DFT results

rhombohedral GaFe3Li4O8 (R-3m); r2SCAN+U shifted to the HSE06 gap; threshold energy for direct absorption of 1 per micrometer 3.77 eV; computed offset of the absorption onset above the band gap 0.81 eV; threshold energy for direct absorption of 10 per micrometer 4.08 eV; direct absorption coefficient at 589 nm 0.00 per μm; η_max of an ideal 0.5 μm thick solar cell (direct transitions only) 1.0 %
triclinic Co3Cs4F10 (P-1); r2SCAN+U shifted to the HSE06 gap; threshold energy for direct absorption of 1 per micrometer 5.38 eV; computed offset of the absorption onset above the band gap 0.62 eV; threshold energy for direct absorption of 10 per micrometer 7.52 eV; direct absorption coefficient at 589 nm 0.00 per μm; η_max of an ideal 0.5 μm thick solar cell (direct transitions only) 0.0 %
Rb3V2Cl2F5 (I4/mmm); r2SCAN+U shifted to the HSE06 gap; threshold energy for direct absorption of 1 per micrometer 5.60 eV; computed offset of the absorption onset above the band gap 1.11 eV; threshold energy for direct absorption of 10 per micrometer 5.93 eV; direct absorption coefficient at 589 nm 0.00 per μm; η_max of an ideal 0.5 μm thick solar cell (direct transitions only) 0.0 %
GaAl3N4 (Pm); r2SCAN shifted to the HSE06 gap; threshold energy for direct absorption of 1 per micrometer 4.95 eV; computed offset of the absorption onset above the band gap 0.02 eV; threshold energy for direct absorption of 10 per micrometer 5.73 eV; direct absorption coefficient at 589 nm 0.00 per μm; η_max of an ideal 0.5 μm thick solar cell (direct transitions only) 0.0 %
trigonal RbYSe2O8 (P-3m1); r2SCAN shifted to the HSE06 gap; threshold energy for direct absorption of 1 per micrometer 6.67 eV; computed offset of the absorption onset above the band gap 0.59 eV; threshold energy for direct absorption of 10 per micrometer 7.17 eV; direct absorption coefficient at 589 nm 0.00 per μm; η_max of an ideal 0.5 μm thick solar cell (direct transitions only) 0.0 %
Ac2MgSnO6 (P21/c); r2SCAN shifted to the HSE06 gap; threshold energy for direct absorption of 1 per micrometer 5.66 eV; computed offset of the absorption onset above the band gap 0.28 eV; threshold energy for direct absorption of 10 per micrometer 6.22 eV; direct absorption coefficient at 589 nm 0.00 per μm; η_max of an ideal 0.5 μm thick solar cell (direct transitions only) 0.0 %
monoclinic NpSr2Tl2O6 (C2/m); r2SCAN shifted to the HSE06 gap; threshold energy for direct absorption of 1 per micrometer 4.29 eV; computed offset of the absorption onset above the band gap 1.02 eV; threshold energy for direct absorption of 10 per micrometer 4.67 eV; direct absorption coefficient at 589 nm 0.00 per μm; η_max of an ideal 0.5 μm thick solar cell (direct transitions only) 0.2 %
trigonal lithium hafnium chloride (P-31c); r2SCAN+rVV10 shifted to the HSE06 gap; threshold energy for direct absorption of 1 per micrometer 5.58 eV; computed offset of the absorption onset above the band gap 0.15 eV; threshold energy for direct absorption of 10 per micrometer 5.73 eV; direct absorption coefficient at 589 nm 0.00 per μm; η_max of an ideal 0.5 μm thick solar cell (direct transitions only) 0.0 %
monoclinic Au2CaF12 (C2); r2SCAN+rVV10 shifted to the HSE06 gap; threshold energy for direct absorption of 1 per micrometer 4.25 eV; computed offset of the absorption onset above the band gap 0.11 eV; threshold energy for direct absorption of 10 per micrometer 4.60 eV; direct absorption coefficient at 589 nm 0.00 per μm; η_max of an ideal 0.5 μm thick solar cell (direct transitions only) 0.0 %
Ba2PbTeO6 (C2/m); r2SCAN shifted to the HSE06 gap; threshold energy for direct absorption of 1 per micrometer 3.96 eV; computed offset of the absorption onset above the band gap 1.01 eV; threshold energy for direct absorption of 10 per micrometer 4.04 eV; direct absorption coefficient at 589 nm 0.00 per μm; η_max of an ideal 0.5 μm thick solar cell (direct transitions only) 0.0 %
Rb2HgTiS4 (Fddd); r2SCAN+rVV10 shifted to the HSE06 gap; threshold energy for direct absorption of 1 per micrometer 3.07 eV; computed offset of the absorption onset above the band gap 0.04 eV; threshold energy for direct absorption of 10 per micrometer 3.60 eV; direct absorption coefficient at 589 nm 0.00 per μm; η_max of an ideal 0.5 μm thick solar cell (direct transitions only) 3.6 %
ZnBeSe2 (Cm); r2SCAN shifted to the HSE06 gap; threshold energy for direct absorption of 1 per micrometer 3.60 eV; computed offset of the absorption onset above the band gap 0.08 eV; threshold energy for direct absorption of 10 per micrometer 4.56 eV; direct absorption coefficient at 589 nm 0.00 per μm; η_max of an ideal 0.5 μm thick solar cell (direct transitions only) 0.9 %